{"compound": "Pd2AgCu5", "space_group": "I4/mmm", "system": "Ga substituting for Cu (next to 2 Ag, 6 Cu and 4 Pd), 1 in 20", "method": "r2SCAN+rVV10+SOC", "remark": "doubtful: it includes the strain energy of another functional's geometry", "substitution energy [eV]": -1.12}
{"compound": "Rh2Pt3", "space_group": "I4/mmm", "system": "neutral Pt vacancy (next to 4 Pt and 8 Rh), 45-atom cell", "method": "GGA-PBEsol", "density of states within about 0.4 eV of the Fermi level [states/eV per atom]": 1.510}
{"compound": "Ag2 Ca1 Li2 P2(10-11)", "space_group": "R-3m", "system": "10.9 Å thick", "method": "r²SCAN", "ionization potential [eV]": 3.63}
{"compound": "Au1 Cu1 Si2", "space_group": "P2/m", "system": "neutral silicon antisite on the gold site (Si_Au), 32-site supercell, all Δμ = 0 relative to the elemental phases", "method": "SevenNet-l3i5 (machine-learned potential)", "formation energy [eV]": 0.54}
{"compound": "Co3Pt4Ni", "space_group": "I4/mmm", "system": "(100) surface, 5.7 Å film", "method": "GGA-PBEsol", "density of states within about 0.2 eV of the Fermi level [states/eV per atom]": 1.597, "spin polarisation near the Fermi level [%]": -56.19, "largest spin moment on one atom [μB]": 2.104}
{"compound": "As2 Cs4 Mg1", "space_group": "R-3m", "method": "r²SCAN", "elastic constant C44 [GPa]": 2.93, "Poisson's ratio (Hill average)": 0.324, "longitudinal speed of sound in a polycrystal [km/s]": 2.317, "transverse speed of sound in a polycrystal [km/s]": 1.182, "elastic Debye temperature [K]": 107.6}
{"compound": "As2 Cs2 Ge1", "space_group": "Ibam", "system": "tellurium substituting for arsenic (Te_As), sublattice concentration 1/12", "method": "HSE", "lattice constant a [Å]": 7.757, "lattice constant b [Å]": 14.76, "lattice constant c [Å]": 6.713, "mean distance from the doped site to its 2 nearest neighbours [Å]": 2.887, "change in volume per atom [%]": 1.918}
{"compound": "Pt1 S6 Sn1 Ta1", "space_group": "Cm", "system": "2D form, 2-layer-thick film", "method": "HSE", "remark": "doubtful", "work function [eV]": 5.29}
{"compound": "Mo1 V10(001)", "space_group": "C2/m", "system": "11.2 Å thick", "method": "r2SCAN+SOC", "density of states within about 0.2 eV of the Fermi level [states/eV per atom]": 1.430}
{"compound": "Au2 Sn1 Sr1 Zn1(100)", "space_group": "I-4m2", "system": "6.6 Å thick", "method": "GGA-PBEsol", "remark": "doubtful", "density of states within about 0.2 eV of the Fermi level [states/eV per atom]": 0.531}
{"compound": "Ag6 Au3 Cu1", "space_group": "C2", "method": "GGA-PBEsol", "formation energy [eV per atom]": -0.02}
{"compound": "Ge1 In2 Sn1 Te4", "space_group": "P2/m", "system": "silicon substituting for germanium (Si_Ge), sublattice concentration 1/4", "method": "r²SCAN", "lattice constant a [Å]": 7.564, "lattice constant b [Å]": 4.389, "lattice constant c [Å]": 7.585, "mean distance from the doped site to its 6 nearest neighbours [Å]": 2.981, "change in volume per atom [%]": -0.377}
{"compound": "Ca1 Pt1 Zn2(11-20)", "space_group": "R3m", "system": "4.4 Å thick", "method": "r²SCAN", "mean distance to the nearest neighbour [Å]": 2.602, "distance between the film's outermost nuclei [Å]": 2.645, "shortest distance between two atoms [Å]": 2.490}
{"compound": "Hf2 Mn2 S8 Zr1", "space_group": "C2", "method": "HSE", "net magnetic moment [μB per atom]": 0.77}
{"compound": "Ba3Mg4La", "space_group": "P4/mmm", "system": "(110) surface, 14.6 Å film", "method": "HSEsol", "remark": "doubtful: it includes the strain energy of another functional's geometry", "surface energy [J/m²]": 0.55}
{"compound": "Ca1 Fe1 O5 Sb1", "space_group": "C2/c", "system": "neutral iron vacancy (V_Fe), calculated in a cell of 32 atoms", "method": "Hartree-Fock", "calculated gap between filled and empty levels [eV]": 8.651}